First-principles data

Crystal	Space group	Case	Theory	Remark	Result
amorphous HfO₂ film on amorphous In₃GaZn₂O₈	-	O vacancy with added F (charge +1; 0.6 Å into the amorphous In3GaZn2O8 from the interface; nearest its centre are F at 0.0 Å, Zn at 2.0 Å and Hf at 2.2 Å) in a stack	PBEsol on HSE06 geometries	atoms' shifts narrowly missed their lab check; one small model of the interface; includes a wider rearrangement of the stack	initial-state Zn 2p binding-energy shift caused by the defect (one atom 2.0 Å from the defect's centre) 0.51 eV; initial-state Hf 4f binding-energy shift caused by the defect (one atom 2.2 Å from the defect's centre) 0.33 eV; initial-state Ga 2p binding-energy shift caused by the defect (one atom 2.2 Å from the defect's centre) 0.33 eV; initial-state O 1s binding-energy shift caused by the defect (one atom 2.6 Å from the defect's centre) 0.24 eV; initial-state O 1s binding-energy shift caused by the defect (one atom 2.8 Å from the defect's centre, the lower in value of 2 sorts there) 0.02 eV; initial-state O 1s binding-energy shift caused by the defect (one atom 2.8 Å from the defect's centre, the higher in value of 2 sorts there) 0.22 eV
aqueous half-reaction [Cu(S2O3)(H2O)3] + e⁻ ⇌ [Cu(S2O3)(H2O)3]⁻	-	ligand, in any protonation state: thiosulfate	ωB97M-V/SMD//B3LYP-D4 with no outer waters and a literature proton hydration energy	this method missed its lab check; the method's mean absolute error on like measurements is 0.49 V	standard reduction potential vs SHE 0.54 V
Ir_3 adsorbed on Si(100)-(2×1) with every dimer terminated as NH₂–Si–Si–H and all NH₂ ends on the same side of the row	-	most stable structure found, including reactions with the surface	r2SCAN+rVV10	this method missed its lab check; an atom lies within the surface; may include a change of the surface itself; it reacts with the surface, and a lower structure may well be missing	binding energy per atom against isolated adatoms (positive if bound) 0.39 eV
methyl-terminated amorphous SiO₂ with residual OH (2.8 Si-CH₃ and 1.4 OH per nm²), a model of SiOCH	-	(1,3-cyclohexadiene)(p-cymene)ruthenium adsorbed, simulation cell cross-section 1.45 nm²	optB88-vdW//r2SCAN+rVV10	not checked against measurements; one patch of a glass that a learned potential made; the slab may have a lower form	molecular adsorption energy (negative if bound) -1.23 eV
SiMe2(NMe2)2 adsorbed on amorphous HfO2 with 6.7 OH per nm²	-	molecularly adsorbed at 0.84 per nm²	r2SCAN+rVV10	one small patch, and a learned potential made the glass	shortest bond from adsorbate N to surface Hf 2.66 Å; largest change in Si-N bond length on adsorption 0.090 Å; largest change in C-N bond length on adsorption 0.031 Å; largest change in Si-C bond length on adsorption -0.018 Å
gaseous (SiF3)2O	-	name: hexafluorodisiloxane	PBE0-D3(BJ)//ωB97X-D3(BJ)	-	vertical ionization energy 14.04 eV; adiabatic ionization energy 13.04 eV
gas-phase reaction Ga(iPr)Cl2 → GaCl2 + iPr	-	-	a collision-limit estimate on CCSD(T)//PBE0-D3(BJ)	not checked against measurements	log10 of an upper bound on the high-pressure rate constant in s⁻¹ (200 °C) -12.6; log10 of an upper bound on the high-pressure rate constant in s⁻¹ (300 °C) -7.0; log10 of an upper bound on the high-pressure rate constant in s⁻¹ (400 °C) -3.1
reaction [Al(H₂O)₆]³⁺ + C₆H₄O₂²⁻ ⇌ [Al(C₆H₄O₂)(H₂O)₄]⁺ + 2 H₂O in aqueous solution	-	ligand, in any protonation state: catecholate	PBE0-D3(BJ)/SMD//B3LYP-D4 with 12 explicit outer waters	the same calculation in ωB97M-V/SMD missed its lab check; the method's mean absolute error on like measurements is 2.2 log units	log10 of the binding constant at 25 °C 19.6
I atom transfer from adsorbed Al(CH₃)₂I to the Al-terminated Al₃Ta(110) surface, leaving Al(CH₃)₂*	-	-	harmonic transition-state theory on r2SCAN+rVV10//rev-vdW-DF2	the same calculation in rev-vdW-DF2 missed its lab check on barriers	log10 of the forward rate constant in s⁻¹ (200 °C) 9.0; log10 of the forward rate constant in s⁻¹ (300 °C) 9.5; log10 of the forward rate constant in s⁻¹ (400 °C) 9.9; log10 of the backward rate constant in s⁻¹ (300 °C, per site at unit coverages) 11.8; log10 of the reaction probability per collision from the gas (300 °C) 0.0
gaseous HfCpF3	-	name: (cyclopentadienyl)trifluorohafnium	binary-encounter-Bethe (BEB) theory on Hartree-Fock orbitals with an ωB97M-V threshold	not checked against measurements; Hartree-Fock's electronic state may differ from DFT's	total electron-impact ionization cross section at 10 eV 0.0333 Å²; total electron-impact ionization cross section at 12 eV 0.598 Å²; total electron-impact ionization cross section at 15 eV 1.38 Å²; total electron-impact ionization cross section at 20 eV 3.80 Å²; total electron-impact ionization cross section at 30 eV 8.69 Å²; total electron-impact ionization cross section at 50 eV 13.5 Å²
disordered RuO₂ layer on Ru(0001), with 3.8 OH per nm² (a model of ruthenium's native oxide)	-	MoCl5 adsorbed on a full inhibitor layer of bis(dimethylamino)dimethylsilane (bound by SiMe2(NMe2)2 + H* → SiC4H12N* + C2H7N; 1.9 per nm²), less one molecule per cell,, simulation cell cross-section 1.57 nm²	optB88-vdW//r2SCAN+rVV10	not checked against measurements; includes a rearrangement of the surface; its electronic state is in doubt; one patch of a glass that a learned potential made	molecular adsorption energy (negative if bound) -2.98 eV
substitutional Si at the Ru site 2.1 Å below the Al/Ru-terminated RuAl(110) surface	-	-	rev-vdW-DF2	this method missed its lab check on pure metals	substitution energy (Si taken from solid Si, Ru returned to solid Ru) -0.04 eV; segregation energy (from the like site 4.2 Å deep, negative if this site is favored) -0.79 eV
oxygen vacancy in amorphous In–Ga–Zn–O (In:Ga:Zn = 1:3:2)	-	mean over 3 sampled sites, local environment of O: 1 In + 2 Ga	DFT-HSE06	a learned potential made the glass; not checked against measurements; the RPA puts such levels lower in energy	transition level below conduction band (+2/0) 0.38 eV; transition level below conduction band (+2/0, after any downhill hop at each charge) -0.04 eV; transition level below conduction band (+2/0, with both charges kept at one site) 0.38 eV
copper	Fm-3m	diffusion of copper-site gold via copper vacancies, path: the lowest for long-range travel	DFT-PBEsol	a rival form or path lies close; this method missed its lab check	migration volume (positive if pressure raises the barrier) 0.9 Å³; slope of the migration barrier with tensile biaxial strain in the (111) plane (minimum over orientations) -35 meV/%; slope of the migration barrier with tensile biaxial strain in the (111) plane (maximum over orientations) 12 meV/%; slope of the migration barrier with tensile strain under uniaxial stress along [100] (minimum over orientations) -66 meV/%; slope of the migration barrier with tensile strain under uniaxial stress along [100] (maximum over orientations) 30 meV/%
gas-phase dissociative electron attachment e⁻ + GeH(OMe)3 → Ge(OMe)3 + H⁻	-	-	B2GP-PLYP-D3(BJ)//ωB97X-D3(BJ)	not checked against measurements	thermochemical threshold energy at 0 K 2.92 eV
a free-standing (0001) film of 8 cation layers cut from layered hexagonal (P63/mmc) ZnO	-	indexed on a 3.4 × 3.4 × 4.4 Å cell, bare	one-shot HSE06 on r2SCAN+rVV10 orbitals and geometries	not checked against measurements; the k-mesh can miss a band edge	electron affinity (from the bulk band edge, mean of both faces) 3.96 eV
the reaction Ti(N(CH3)2)2* + H* → Ti(N(CH3)2)* + HN(CH3)2* on Al-terminated γ-TiAl(110)	-	-	harmonic transition-state theory on optB88-vdW//rev-vdW-DF2	the same calculation in rev-vdW-DF2 missed its lab check on barriers; the saddle is only one stage's, and another may be higher; DFT didn't follow the whole path	log10 of the forward rate constant in s⁻¹ (200 °C, per site at unit coverages) -4.5; log10 of the forward rate constant in s⁻¹ (300 °C, per site at unit coverages) -1.2; log10 of the forward rate constant in s⁻¹ (400 °C, per site at unit coverages) 1.1; log10 of the backward rate constant in s⁻¹ (300 °C, per site at unit coverages) 10.0
monoclinic ZrO2	P21/c	C on O's site next to Si on Zr's site, charge +4, at a 3-fold site of O, C1 symmetry, local vibrational mode: the 2nd highest of 3, mainly a stretch of O-C	RPBE at r2SCAN's lattice	its lab check passed, but had no case like this	harmonic wavenumber 1333 cm-1
reaction MoN* → Mo* + N* on Mo/N-terminated β-Mo2N(001)	-	-	rev-vdW-DF2	the saddle has no imaginary mode on a rigid slab; the barrier may be too low, as DFT didn't follow the whole path	Mo-N distance in the transition state (breaking bond) 2.76 Å; net Bader charge on the adsorbate in the transition state -0.79 e; zero-point correction to the forward barrier -0.02 eV
reaction of SiCl(CH₃)₃ with SiH₄ to form CH₃Si(CH₃)₂SiH₃ and HCl in the gas phase	-	-	PW6B95-D3(BJ)//ωB97X-D3(BJ)	not checked against measurements	activation enthalpy at 298 K (from separated reactants, singlet path) 237.5 kJ/mol
gas-phase reaction Si2H6 → SiH3 + SiH3	-	-	ωB97M-V//PBE0-D3(BJ)	-	bond dissociation enthalpy at 298 K 323.8 kJ/mol; Gibbs energy of reaction at 298 K and 1 bar 276 kJ/mol; Gibbs energy of reaction at 500 K and 1 bar 244 kJ/mol; Gibbs energy of reaction at 700 K and 1 bar 212 kJ/mol
an adlayer of Me-amd on Ni-terminated δ-Ni2Si(100) (axes b < a < c)	-	1.05 nm² cell, Me-amd: N,N'-dimethylacetamidinate	rev-vdW-DF2	not checked against measurements	mean formation energy per adsorbate (1.0 per nm², against CH4(g), NH3(g) and H2(g)) 2.91 eV; mean formation energy per adsorbate (1.9 per nm², against CH4(g), NH3(g) and H2(g)) 2.89 eV; mean formation energy per adsorbate (2.9 per nm², against CH4(g), NH3(g) and H2(g)) 2.88 eV; mean formation energy per adsorbate (3.8 per nm², against CH4(g), NH3(g) and H2(g)) 3.08 eV
the aqueous oxidation of the In-As bond of In(OH)2(H2O)-AsH2 (a cluster model of InAs) by HO2⁻	-	3 further explicit waters, etchant at 1 mol/L, multistep oxidation	PBE0-D3(BJ)/SMD//B3LYP-D4	this method missed its lab check; the change with temperature is unreliable; the metal has fewer neighbors than in many solids, so may react far more easily than its film; the metal may hold too few waters; ωB97M-V's barriers on metals are below measured ones	log10 of the Eyring rate per bond in s⁻¹ (80 °C, 1 mol/L of etchant) -0.8
amorphous In-Ga mixed oxide with a molar In-to-Ga ratio of 2:1	-	O atom (bonded to 4 In at 2.14 to 2.45 Å), melt-quench model no. 1, without defects	LAK on r2SCAN geometries	such values missed their lab check; a learned potential made the glass	quadrupole coupling C_Q of ¹⁷O -2.03 MHz